First-principles data

At the r2SCAN+rVV10 level, the etch step *Sn + *OH + HF(g) → *Sn-F + H2O(g) (HF turning OH into H2O; once the site has reacted with 1 HF) on bare (110) surface of rutile SnO2 (A_cell = 1.29 nm²) (remark: sensitive to the slab's thickness) shows an equilibrium length of the product's new Sn-F bond of 1.93 Å.